DFT results

With DD-RSH-CAM, we obtain for a neutral W vacancy (site 2 of 2) in HfWO5 (Pm) (28-atom cell) (remark: doubtful) a calculated largest Eg near the Fermi energy of 1.740 eV, a calculated energy gap between occupied and unoccupied states of 1.740 eV, a net spin magnetisation per cell of 2 Bohr magnetons and a max. atomic spin moment ms of 0.789 Bohr magnetons.

With HSE06 hybrid DFT, we obtain for P substituting for Se (PSe) (next to 2 Cd, 1 Hg and 1 Zn) in Cd3Hg3Zn2Se8 (No. 35) (1 in 16) a calculated largest Eg near the Fermi energy of 0.900 eV and a calculated energy gap between occupied and unoccupied states of 0.000 eV.

With DFT (PBEsol), we obtain for Sb substituting for V (4-fold site) in Sc2VO5 (I-4) (1 in 5) a calculated largest Eg near the Fermi energy of 2.038 eV and a calculated energy gap between occupied and unoccupied states of 0.041 eV.

Calculations on S substituting for Se (SSe) (site 4 of 5) in In2Se5 (No. 1) (1 in 20) with DFT-LDA yield a calculated largest Eg near the Fermi energy of 0.845 eV and a calculated energy gap between occupied and unoccupied states of 0.845 eV.